Within DFT-r2SCAN, ZnIr2Zr (space group P4/mmm) (-0.75% biaxial strain in the (110) plane) is found to have an electronic DOS in a window of about ±0.2 eV centered on the Fermi energy of 0.212 states/eV per atom, a ⟨vF⟩ of 5.937 10⁵ m/s, an energy difference ΔE with respect to the unstrained lattice of 2.328 meV atom⁻¹ and an avg. in-plane stress (+ = tension) of -3.125 GPa. PbCuSr (space group I41md) (on the lattice of SrCuGe) was studied in MS0, where its electronic DOS in a window of about ±0.2 eV centered on the Fermi energy equals 0.406 states/eV per atom. Pd2Nb3 (space group I4/mmm) was studied in r2SCAN+rVV10, where its electronic DOS in a window of about ±0.2 eV centered on the Fermi energy equals 0.719 states/eV per atom. Within OFR2, D022 tantalum trialuminide is found to have an electronic DOS in a window of about ±0.2 eV centered on the Fermi energy of 0.160 states/eV per atom and a ⟨vF⟩ of 3.234 10⁵ m/s. Ag2ZnPbS4 (space group I-42m) (at 3 GPa) was studied in DFT-r2SCAN, where its electronic DOS in a window of about ±0.2 eV centered on the Fermi energy equals 0.079 states/eV per atom. Within DFT-PBEsol, ZnPtY2 (space group P4/mmm) is found to have an electronic DOS in a window of about ±0.2 eV centered on the Fermi energy of 0.568 states/eV per atom, a ⟨vF⟩ of 5.000 10⁵ m/s, a modulus of rigidity (Hill average) of 39.30 GPa, a Hill-averaged Young's modulus of 102.6 GPa, a c11 of 139.3 GPa and a c12 of 72.81 GPa. AgNi3N (space group Pm-3m) (-3% biaxial strain in the (001) plane) was studied in DFT-PBEsol, where its electronic DOS in a window of about ±0.2 eV centered on the Fermi energy equals 1.003 states/eV per atom, its highest spin magnetic moment among all atomic sites equals 0.000 Bohr magnetons, its energy difference ΔE with respect to the unstrained lattice equals 25.10 meV atom⁻¹ and its avg. in-plane stress (+ = tension) equals -13.41 GPa. Within DFT (LDA), Ti4S5 (space group I4/m) is found to have an electronic DOS in a window of about ±0.2 eV centered on the Fermi energy of 0.660 states/eV per atom. Within r2SCAN+SOC, TiTaCo2Si2 (space group Amm2) (-1.2% biaxial strain in the (010) plane) is found to have an electronic DOS in a window of about ±0.2 eV centered on the Fermi energy of 0.667 states/eV per atom, an energy difference ΔE with respect to the unstrained lattice of 1.628 meV atom⁻¹ and an avg. in-plane stress (+ = tension) of -1.637 GPa. Cd2Sn2SSe2Te (space group Pmm2) (on the lattice of Sn2Pb2SSe2Te) was studied in r2SCAN+SOC, where its electronic DOS in a window of about ±0.2 eV centered on the Fermi energy equals 0.194 states/eV per atom. Within DFT (LDA), Ti5Te (space group Cmmm) (at 12 GPa) is found to have an electronic DOS in a window of about ±0.2 eV centered on the Fermi energy of 1.344 states/eV per atom. Within DFT-r2SCAN, LaAgSi (space group I41md) (+1.2% biaxial strain in the (001) plane) is found to have an electronic DOS in a window of about ±0.2 eV centered on the Fermi energy of 0.668 states/eV per atom, an energy difference ΔE with respect to the unstrained lattice of 2.649 meV atom⁻¹ and an avg. in-plane stress (+ = tension) of 1.398 GPa.